Computed values

crystal, symmetry, case, method, remark, density of states within about 0.4 eV of the Fermi level [states/eV per atom]
ordered TiPtS0.5Se3.5, No. 156, "neutral Pt vacancy (V(Pt)) (site 2 of 2), 36-atom cell", DFT-LDA, "doubtful: the average over energy may be far from the value at the Fermi level itself, and can even change the other way", 0.437
SrMg8Ir4, No. 139, "neutral Mg-on-Ir antisite (Mg(Ir)), 52-atom cell", HSE06 hybrid DFT, -, 0.399
Mg2Pd, No. 141, "neutral Pd vacancy (V(Pd)), 48-atom cell", optB88-vdW, -, 0.383
ordered Ga0.75Al0.25P0.5Sb0.5, No. 160, "Ga-site Cd (Cd(Ga)) (site 1 of 3), 1 in 12", HSE06 hybrid DFT, -, 0.101
Sc3C2, R-3c, -, HSE06 hybrid DFT, -, 0.545
Ta2NbC3, P-3m1, -, optB88-vdW, -, 0.322
Al4Zr2C5, No. 12, "Al-site Hg (Hg(Al)) (site 1 of 2), 1 in 12", SG4, -, 0.221
Mg2BiO4, I41/amd, "neutral C interstitial, 28-atom cell", DFT-LDA, -, 0.001